Computed values

r2SCAN predicts that a (110)-oriented TiW₅ surface in Cmmm (outermost layer W, subsurface W, W, W and W) has a vacuum work function of 4.26 eV.
r2SCAN gives a (110)-oriented Fe₅SiB₂ surface in I4/mcm (outermost layer a half layer of B, subsurface Fe₄B₂) a vacuum work function of 4.78 eV.
r2SCAN gives a (10-10)-oriented NdCuSi surface in P6₃/mmc (outermost layer 2 Nd, subsurface CuSi) a vacuum work function of 2.66 eV.
r2SCAN predicts that a (10-11)-oriented Sc₄NiPt₂Zn surface in R-3m (outermost layer Zn, subsurface Sc) has a vacuum work function of 3.67 eV.
r2SCAN predicts that the (110) surface of YNi4Al8 in I4/mmm (ending in half a plane of YNi2 over 2 Al) has a vacuum work function of 3.42 eV.
r²SCAN+rVV10 gives a (112)-oriented BaAg₂BiP surface in P4/nmm (outermost layer P, subsurface Ag) a vacuum work function of 3.83 eV.
r2SCAN gives a (0001)-oriented SrGaSn surface in P6₃/mmc (outermost layer Sn, subsurface Ga) a vacuum work function of 4.98 eV.
r²SCAN+rVV10 gives a (10-1)-oriented Eu₃Al₂As₄ surface in C2/c (outermost layer Al, subsurface EuAs) a vacuum work function of 2.98 eV.
r2SCAN gives a (10-11)-oriented Mg₂Ni₃Ga surface in R-3m (outermost layer a half layer of Mg, subsurface Ni₂Ga) a vacuum work function of 3.69 eV.
r²SCAN+rVV10 gives the (0001) surface of Zr2Te3 in R-3 (ending in half a plane of Zr over 3 Te) a vacuum work function of 3.51 eV.
r2SCAN predicts that a (100)-oriented L12-ordered Cu₃Ag surface (outermost layer CuAg, subsurface 2 Cu) has a vacuum work function of 4.38 eV.
r²SCAN+rVV10 gives a (001)-oriented Ba₁₄Cu₂In₄N₇ surface in P2/m (outermost layer 2 In, subsurface In) a vacuum work function of 3.03 eV.
r2SCAN gives a (101)-oriented BaPdPtSn₂ surface in P4/nmm (outermost layer PdSn, subsurface PtSn) a vacuum work function of 4.55 eV.
r2SCAN predicts that the (011) surface of MgAg3Zn4 in Immm (ending in half a plane of Zn over Zn and Ag) has a vacuum work function of 4.16 eV.
r2SCAN predicts that the (100) surface of chromium dihydride (CrH₂) in I4/mmm (outermost layer CrH₂, subsurface CrH₂) has a vacuum work function of 3.70 eV.
r2SCAN gives a (001)-oriented MnP-type zirconium monotelluride surface (outermost layer Te, subsurface Zr) a vacuum work function of 3.76 eV.
r²SCAN+rVV10 gives the (001) surface of Sc2SbTe in P4/mmm (ending in ScTe over ScSb) a vacuum work function of 3.24 eV.
r2SCAN gives the (0001) surface of Co6Si2B in P-62m (ending in Co3Si2 over Co3B) a vacuum work function of 4.16 eV.
r2SCAN predicts that a (110)-oriented perovskite Ti₃AlN surface (outermost layer a half layer of Ti, subsurface TiAlN) has a vacuum work function of 2.90 eV.
r2SCAN gives the (010) surface of Pd2Se in C2/c (ending in Se over 2 Pd) a vacuum work function of 5.46 eV.
r2SCAN gives a (10-10)-oriented Co₂Ga₂Sn surface in P-3m1 (outermost layer a half layer of Sn, subsurface CoGa) a vacuum work function of 4.44 eV.
r2SCAN predicts that a (001)-oriented SrNiSi₃ surface in I4mm (outermost layer a half layer of Sr, subsurface Ni) has a vacuum work function of 1.88 eV.
r2SCAN predicts that a (100)-oriented Cr₇Al₄₅ surface in C2/m (outermost layer 2 Al, subsurface 2 Al and 2 Al) has a vacuum work function of 4.18 eV.
r2SCAN predicts that a (211)-oriented Y₃Ni₆Ga₂ surface in Im-3m (outermost layer Y, subsurface Ni (out of 3 Ni) and Ni₆Ga₂) has a vacuum work function of 3.37 eV.
r2SCAN gives a (0001)-oriented Sr₃Ag₂Al₇ surface in R-3m (outermost layer Al, subsurface Sr) a vacuum work function of 3.26 eV.
r2SCAN gives a (001)-oriented CoNi₅ surface in C2/m (outermost layer a half layer of Ni, subsurface Ni, Ni and Co) a vacuum work function of 4.54 eV.
r2SCAN gives a (11-20)-oriented Zr₃Co₂CuAl₃ surface in P-62m (outermost layer Al, subsurface 2 Zr) a vacuum work function of 3.78 eV.
r2SCAN predicts that the (100) surface of Fe5Al2Si in I4/mmm (ending in Fe5Al2Si over Fe5Al2Si) has a vacuum work function of 4.66 eV.
r²SCAN+rVV10 predicts that a (201)-oriented Ba₃LaTe₄ surface in Cmmm (outermost layer Te, subsurface Ba₃LaTe₂) has a vacuum work function of 2.43 eV.
r2SCAN gives a (112)-oriented La₂RuRh₃P₄ surface in P-4m2 (outermost layer Rh, subsurface P) a vacuum work function of 3.87 eV.
r2SCAN predicts that the (101) surface of BeZnGe2As4 in I-42m (ending in half a plane of As over Zn) has a vacuum work function of 5.07 eV.
r2SCAN predicts that a (0001)-oriented Zr₆FeZn₂ surface in P-62m (outermost layer Zr₃Fe, subsurface Zr₃Zn₂) has a vacuum work function of 3.23 eV.